At the r2SCAN+rVV10 level, one molybdenum atom on free-standing monolayer 1H-WSe2 with one tungsten vacancy (as adsorbed, bottom-side approach) (remark: this method missed its lab check) shows a height above the sheet's mid-plane of -2.40 Å. According to r2SCAN+rVV10, (0001)-oriented wurtzite Al0.67Sc0.33N between shorted (111)-oriented platinum electrodes (8 cation planes thick, ordered alloy with zigzag chains of the rarer cation, fcc Pt strained to fit the film, abrupt single-domain model, with Mg in place of all the outermost cations at its top interface, polarized away from the top interface, planes counted from the interface that the polarization points away from) (remark: not checked against measurements) has an out-of-plane polar cation-anion offset in cation plane 1 of 0.94 Å, an out-of-plane polar cation-anion offset in cation plane 2 of 0.51 Å, an out-of-plane polar cation-anion offset in cation plane 3 of 0.50 Å, an out-of-plane polar cation-anion offset in cation plane 4 of 0.50 Å, an out-of-plane polar cation-anion offset in cation plane 5 of 0.50 Å and an out-of-plane polar cation-anion offset in cation plane 6 of 0.50 Å. According to DFT-PBEsol, rutile TiO2 with 1 Ti replaced by Al and 1 interstitial hydrogen in a supercell of 8 formula units (energetically preferred among sampled configurations, (110) thin film coherent with RuO2, P1 structure, axes a ≤ b of the rutile parent cell) (remark: not checked against measurements; undoped rutile TiO2 comes out much too soft; includes local shifts around the defects) has a mean polar displacement of Ti along a of 0.016 Å, a mean polar displacement of Ti along b of 0.024 Å and a mean polar displacement of Ti along c of 0.141 Å. According to DFT-HSE06, interstitial H in amorphous In-Ga-Zn oxide (In:Ga:Zn = 1:1:2) (32 sampled sites that can trap electrons, Fermi level at the conduction band minimum) (remark: a learned potential made the glass) has a share of sites whose stable charge is +1 of 100 %. At the optB88-vdW on rev-vdW-DF2 geometries level, an ordered monolayer of the sulfonic acid C12H26O3S (R-SO3H → RSO3* + ½ H2, R = dodecyl) on pristine Mo(110) (4.09 × 10¹⁴ molecules/cm², 2 per cell) (remark: not checked against measurements) shows a reaction energy per molecule (from the uncoated surface and the gas, negative if favourable) of -3.93 eV. At the PBEsol ΔSCF on r2SCAN+rVV10 geometries level, a C atom (in C2H6N; bonded to 3 H and N; one of 2 alike) of the adsorbed product of the step SiMe3* → SiMe2* + Me* (earlier: SiMe3(NMe2) dissociates at its bond to NMe2) on pristine W(110) (coverage 0.88 × 10¹⁴ cm⁻²) (remark: not checked against measurements; the product may have lower forms) shows a core-level C 1s binding-energy shift (relative to C bonded to 3 H and N in gaseous SiMe3(NMe2), after adding the adsorbate-free surface's work function) of -0.93 eV. At the DFT-HSE06 level, O on N's site in β-Si3N4 [P63/m] (on the N site with 3 Si neighbours at a mean 1.73 Å, net spin 0 μB at charge +1 and 1 μB at charge 0) (remark: one charge is never the lowest (negative U); from an extrapolated curve; such values missed their lab check) shows a relaxation energy (charge 0, from the geometry of charge +1) of 2.64 eV. According to harmonic transition-state theory on RPBE//rev-vdW-DF2, the reaction Al(C2H5)3Cl* + Ti(CH3)Cl2* → Al(C2H5)2Cl* + Ti(C2H5)(CH3)Cl2* on Al-terminated Al3Ti(110) (remark: the saddle is only one stage's, and another may be higher; the barrier may be too low, as DFT didn't follow the whole path; DFT didn't follow the whole path) has a log10 of the forward rate constant in s⁻¹ (200 °C, per site at unit coverages) of 2.1, a log10 of the forward rate constant in s⁻¹ (300 °C, per site at unit coverages) of 3.7, a log10 of the forward rate constant in s⁻¹ (400 °C, per site at unit coverages) of 4.9 and a log10 of the backward rate constant in s⁻¹ (300 °C, per site at unit coverages) of 3.5.